Computed values

[PBEsol on rescaled r2SCAN geometries] WSi2 (tungsten silicide) in I4/mmm, #139, H at a vacancy trap on the Si sublattice (remark: not checked against measurements): log10 of the vacancy-to-host-atom ratio at which half of the hydrogen is trapped at 100 °C = -23.2, log10 of the vacancy-to-host-atom ratio at which half of the hydrogen is trapped at 400 °C = -13.1, log10 of the vacancy-to-host-atom ratio at which half of the hydrogen is trapped at 800 °C = -8.5